Calculated properties

Ba2ZnSb2 (space group #72), temperature: 600, bands: hse06, doping: 19 by Boltzmann transport at a constant relaxation time (r2SCAN's bands fitted to HSE06's, with spin-orbit coupling) → thermoelectric power from the band structure alone for 10¹⁹ electrons/cm³ at 600 K -408 μV K⁻¹, transport effective mass at an electron density of 10¹⁹ cm⁻³ and 600 K 0.82 m0, Fermi surface complexity factor at an electron concentration of 10¹⁹ cm⁻³ and 600 K 1.8, power factor S²σ at optimal electron doping at 600 K for a relaxation time of 10 fs 21.5 μW/(cm K²), maximum n-type power factor along the best axis at 600 K (τ = 10 fs) 28.0 μW/(cm K²), n-type power factor anisotropy at 600 K (best-axis peak over worst-axis value at the same doping) 1.9
BiGa2S4 (space group #126), temperature: 600, bands: hse06, doping: 19 by Boltzmann transport at a constant relaxation time (r2SCAN's bands fitted to HSE06's, without spin-orbit coupling) → thermoelectric power from the band structure alone for 10¹⁹ electrons/cm³ at 600 K -572 μV K⁻¹, transport effective mass at an electron density of 10¹⁹ cm⁻³ and 600 K 3.57 m0, Fermi surface complexity factor at an electron concentration of 10¹⁹ cm⁻³ and 600 K 1.3, power factor S²σ at optimal electron doping at 600 K for a relaxation time of 10 fs 21.5 μW/(cm K²), maximum n-type power factor along the best axis at 600 K (τ = 10 fs) 29.6 μW/(cm K²), n-type power factor anisotropy at 600 K (best-axis peak over worst-axis value at the same doping) 1.7
RbSn (space group #142), temperature: 600, doping: 19 by a constant relaxation time in r2SCAN with spin-orbit coupling → thermoelectric power from the band structure alone for 10¹⁹ electrons/cm³ at 600 K -448 μV K⁻¹, CRTA Seebeck coefficient α at n_h = 10¹⁹ cm⁻³ and T = 600 K 364 μV K⁻¹
KSnSb (space group #186), temperature: 600, doping: 19 by a constant relaxation time in r2SCAN with spin-orbit coupling → thermoelectric power from the band structure alone for 10¹⁹ electrons/cm³ at 600 K -388 μV K⁻¹, CRTA Seebeck coefficient α at n_h = 10¹⁹ cm⁻³ and T = 600 K 287 μV K⁻¹
ordered Bi2Te1.5Se1.5 (space group #160), temperature: 600, bands: hse06, doping: 19 by Boltzmann transport at a constant relaxation time (r2SCAN's bands fitted to HSE06's, with spin-orbit coupling) → thermoelectric power from the band structure alone for 10¹⁹ electrons/cm³ at 600 K -108 μV K⁻¹, transport effective mass at an electron density of 10¹⁹ cm⁻³ and 600 K 0.44 m0, Fermi surface complexity factor at an electron concentration of 10¹⁹ cm⁻³ and 600 K 1.0, power factor S²σ at optimal electron doping at 600 K for a relaxation time of 10 fs 9.9 μW/(cm K²), maximum n-type power factor along the best axis at 600 K (τ = 10 fs) 18.7 μW/(cm K²), n-type power factor anisotropy at 600 K (best-axis peak over worst-axis value at the same doping) 1.1
KNbSe2 (space group #194), temperature: 600, doping: 19 by a constant relaxation time in r2SCAN with spin-orbit coupling → thermoelectric power from the band structure alone for 10¹⁹ electrons/cm³ at 600 K -534 μV K⁻¹, CRTA Seebeck coefficient α at n_h = 10¹⁹ cm⁻³ and T = 600 K 365 μV K⁻¹